With HLE17, we obtain for Pb replacing Pt (PbPt) (site 1 of 2) in D0c Pt3Al (1/24 substitution) a density of electronic states g(E) within roughly 0.4 eV on either side of the Fermi level of 0.407 states/eV per atom.
With GGA-PBEsol, we obtain for Ag substituting for Nb in A15 Nb3Ge [Pm-3n] (1 in 24) a density of electronic states g(E) within roughly 0.4 eV on either side of the Fermi level of 0.889 states/eV per atom.
With GGA-PBEsol, we obtain for neutral antisite Zn on the Sb sublattice (ZnSb) (4-fold site) in trigonal Ca3Cu2Zn2Sb4 [P-3m1, trigonal] (44-atom host supercell) a density of electronic states g(E) within roughly 0.4 eV on either side of the Fermi level of 0.178 states/eV per atom.
Calculations on Mg replacing Pt (MgPt) (next to 2 Cu and 10 Pt) in cubic Pt7Cu [Fm-3m, cubic] (1/28 substitution) with vdW-DF2 yield a density of electronic states g(E) within roughly 0.4 eV on either side of the Fermi level of 1.081 states/eV per atom.
Calculations on a neutral H interstitial in RuNiAl12 [Amm2] (28-atom cell) with MS2 yield a density of electronic states g(E) within roughly 0.4 eV on either side of the Fermi level of 0.392 states/eV per atom.
Calculations on a neutral Al-on-Pd antisite (8-fold site) in Mg3Pd4Al2 [P-3m1] (36-atom cell) with AM05 yield a density of electronic states g(E) within roughly 0.4 eV on either side of the Fermi level of 0.327 states/eV per atom.
With GFN1-xTB (tight binding), we obtain for a neutral vacant C site (VC) in orthorhombic Si5C [Cmc21, orthorhombic] (60-atom host supercell) a density of electronic states g(E) within roughly 0.4 eV on either side of the Fermi level of 0.159 states/eV per atom.
Calculations on a neutral vacant W site (Va(W)) (site 2 of 3) in orthorhombic VW3N4 [Pmm2, orthorhombic] (32-atom host supercell) with HSE yield a density of electronic states g(E) within roughly 0.4 eV on either side of the Fermi level of 0.314 states/eV per atom.
Calculations on Al replacing Pt (AlPt) in cubic PtSi2 [Fm-3m, cubic] (1/16 substitution) with HSEsol yield a density of electronic states g(E) within roughly 0.4 eV on either side of the Fermi level of 0.236 states/eV per atom.
With r²SCAN+rVV10, we obtain for Cu replacing Rh (CuRh) in orthorhombic La2RhZn3 [Pmm2, orthorhombic] (1/4 substitution) a density of electronic states g(E) within roughly 0.4 eV on either side of the Fermi level of 0.714 states/eV per atom.
Calculations on a neutral Li interstitial in Ge5Si2C [Cm] (32-atom cell) with r²SCAN yield a density of electronic states g(E) within roughly 0.4 eV on either side of the Fermi level of 0.099 states/eV per atom.
With GGA-PBEsol, we obtain for Ca replacing Sr (CaSr) (16-fold site) in monoclinic Sr3Ag11 [C2/m, monoclinic] (1/6 substitution) a density of electronic states g(E) within roughly 0.4 eV on either side of the Fermi level of 0.346 states/eV per atom.
With SG4, we obtain for orthorhombic Ti3TaMo8 [Immm, orthorhombic] a density of electronic states g(E) within roughly 0.4 eV on either side of the Fermi level of 0.761 states/eV per atom.
With HSE, we obtain for Sn replacing Pt (SnPt) in cubic PtSbTe [P213, cubic] (1/8 substitution) a density of electronic states g(E) within roughly 0.4 eV on either side of the Fermi level of 0.351 states/eV per atom.
With GGA-PBEsol, we obtain for tetragonal BaPdSnSi2 [I4mm, tetragonal] a density of electronic states g(E) within roughly 0.4 eV on either side of the Fermi level of 0.340 states/eV per atom.
With GGA-PBEsol, we obtain for a neutral vacant Te site (VTe) (next to 1 Mn and 2 Ti) in a sheet of Ti2MnTe6 (27-atom host supercell) a density of electronic states g(E) within roughly 0.4 eV on either side of the Fermi level of 0.561 states/eV per atom, a spin polarization ratio near the Fermi energy of -21.68 % and a largest on-site spin moment of 3.106 μ_B.
Calculations on Mo2CrPdN [P4/mmm] with OFR2 yield a density of electronic states g(E) within roughly 0.4 eV on either side of the Fermi level of 0.927 states/eV per atom, a spin polarization ratio near the Fermi energy of 6.92 % and a largest on-site spin moment of 2.062 μ_B.
With GGA-PBEsol, we obtain for Pt substituting for Pd (site 2 of 4) in MnFePd2Ni4 [Pm] (25% Pt) a density of electronic states g(E) within roughly 0.4 eV on either side of the Fermi level of 0.831 states/eV per atom, a spin polarization ratio near the Fermi energy of -21.50 %, a net μ_spin per cell of 19.28 μ_B and a largest on-site spin moment of 3.549 μ_B.
With r²SCAN+D3(BJ), we obtain for Sb replacing Te (SbTe) (site 5 of 5) in trigonal Hf3STe5 [P3m1, trigonal] (1/20 substitution) a density of electronic states g(E) within roughly 0.4 eV on either side of the Fermi level of 0.206 states/eV per atom.
Calculations on Sn replacing Hf (SnHf) (site 2 of 2) in rhombohedral Hf5NbN6 [R32, rhombohedral] (dopant: Sn, 10%) with GGA-PBEsol yield a density of electronic states g(E) within roughly 0.4 eV on either side of the Fermi level of 0.320 states/eV per atom.
With HSE, we obtain for Sc substituting for Ti in L12 TiIr3 [Pm-3m] (1 in 8) a density of electronic states g(E) within roughly 0.4 eV on either side of the Fermi level of 0.580 states/eV per atom.
Calculations on monoclinic Ni2CuTe6 [C2/m, monoclinic] with HISS+SOC yield a density of electronic states g(E) within roughly 0.4 eV on either side of the Fermi level of 0.429 states/eV per atom.
With v2-sregTM, we obtain for Se replacing O (SeO) (next to 1 Sn) in tetragonal Sr4MnSnO8 [P4/mmm, tetragonal] (1/16 substitution) (remark: not the ground state) a density of electronic states g(E) within roughly 0.4 eV on either side of the Fermi level of 0.228 states/eV per atom, a spin polarization ratio near the Fermi energy of 36.78 %, a net μ_spin per cell of 6.032 μ_B and a largest on-site spin moment of 2.661 μ_B.
With GGA-PBEsol, we obtain for Nb6PtB7 [P1] (close pair) a density of electronic states g(E) within roughly 0.4 eV on either side of the Fermi level of 0.335 states/eV per atom and an energy change ΔE on forming the pair from isolated defects of -0.308 eV.
Calculations on cubic Mo6CuPt [Pm-3, cubic] with DFT-LDA (remark: doubtful) yield a density of electronic states g(E) within roughly 0.4 eV on either side of the Fermi level of 0.892 states/eV per atom.
Calculations on TiWCo3Al3 [P-4m2] with r²SCAN yield a density of electronic states g(E) within roughly 0.4 eV on either side of the Fermi level of 0.564 states/eV per atom, a spin polarization ratio near the Fermi energy of -26.68 % and a largest on-site spin moment of 1.827 μ_B.
Calculations on Ir3NiSi2 [P-4m2] with SCAN+rVV10 yield a density of electronic states g(E) within roughly 0.4 eV on either side of the Fermi level of 0.591 states/eV per atom.
Calculations on tetragonal Cu2ZnAlTe4 [I-42m, tetragonal] with HISS yield a density of electronic states g(E) within roughly 0.4 eV on either side of the Fermi level of 0.386 states/eV per atom.
With GGA-PBEsol, we obtain for Pd replacing Ir (PdIr) in monoclinic ScIrO4 [P21/c, monoclinic] (1/8 substitution) (remark: doubtful: the cell isn't fully relaxed) a density of electronic states g(E) within roughly 0.4 eV on either side of the Fermi level of 0.560 states/eV per atom.
Calculations on Sn replacing Ti (SnTi) in tetragonal TiAl2 [I41/amd, tetragonal] (1/8 substitution) with HSE yield a density of electronic states g(E) within roughly 0.4 eV on either side of the Fermi level of 0.381 states/eV per atom.
With GGA-PBEsol, we obtain for Sc4GeTe4 [C2/m] a density of electronic states g(E) within roughly 0.4 eV on either side of the Fermi level of 0.195 states/eV per atom.
Calculations on Au replacing Co (AuCo) (next to 6 Co and 6 Ru) in rhombohedral Ru2IrCo2 [R3m, rhombohedral] (dopant: Au, 25%) with optB86b-vdW yield a density of electronic states g(E) within roughly 0.4 eV on either side of the Fermi level of 1.287 states/eV per atom, a spin polarization ratio near the Fermi energy of -6.04 % and a largest on-site spin moment of 1.144 μ_B.